DFT results

Mo(CO)6 adsorbed on a full inhibitor layer of aniline (bound by aniline → C6H6N* + ½ H2; 2.6 per nm²), less one molecule per cell, on bare Mo(110) (1.54 nm² cell) was studied in r2SCAN+rVV10, where its nearest-neighbor distance from the molecule's O to surface Mo equals 2.25 Å, its elevation of the precursor's Mo above the highest non-hydrogen atom of the undisturbed layer equals 2.7 Å and its net Bader charge on the adsorbed molecule equals -0.29 e.